## HfTaC₂ (space group P4/nmm), (101) facet, film 9.0 angstroms in thickness
optB88-vdW results
calculated Eg: 0.00 eV

## ZrIn₂Ga (space group I4/mmm)
r²SCAN results
lattice constant a: 4.106 angstrom
unit cell dimension c: 9.787 angstrom
density: 7.862 g/cm^3
average nearest-neighbor distance: 2.903 angstrom
shortest interatomic contact: 2.903 angstrom

## KAg₃CdC₆N₆ (space group P312), neutral Ag vacancy, 34-atom simulation cell, with respect to the elemental phases
r²SCAN results
remark: doubtful: it includes the strain energy of another functional's geometry
formation enthalpy: 2.31 eV

## Pt₂AgTe₃ (space group P3̄m1), neutral Pt self-interstitial, 36-atom supercell
r²SCAN results
displacement d_max of the most displaced host atom: 0.103 angstrom

## Ca₂TaIr₄Ga₃ (space group C222), Hg substituting for Ga (4-fold site), site fraction 1/9
r²SCAN results
substitutional energy: 2.13 eV

## Ti₃IrCo₂ (space group P3̄m1)
GGA-PBEsol results
bulk modulus: 198 GPa

## YScPt (space group P6̄2m), (101̄0) facet, film 18.3 angstroms in thickness
r2SCAN+SOC results
E_vac − EF: 2.84 eV

## GeAs5 (space group C2/m)
HSE results
remark: doubtful: the cell and its end members may not have kept one structure
ΔH_mix from the R3̄m end members Ge and As: -24.06 meV atom⁻¹

## MgCuO₂ (space group Cmme), Ag substituting for Cu, site fraction 1/8
BEEF-vdW results
density of electronic states g(E) within roughly 0.4 eV on either side of the Fermi level: 0.285 states/eV per atom

## FeTi₂Si₂ (space group C2/m)
r²SCAN results
cell volume per atom: 13.9 Å3/atom

## Bi4MoWO12 (space group Cm)
GGA-PBEsol results
ΔHf: -1.74 eV atom⁻¹

## Sr6Mg2N (space group Fm-3m), neutral Sr-on-Mg antisite, 36-atom cell
r²SCAN results
density of electronic states g(E) within roughly 0.4 eV on either side of the Fermi level: 0.890 states/eV per atom